Simulation summary

Formula	Symmetry	Method	Result
Au3GaSe4	No. 121	r²SCAN	calculated electronic band gap 0.00 eV
CoNiCu2	No. 44	LDA	magnetic moment 0.45 μB per atom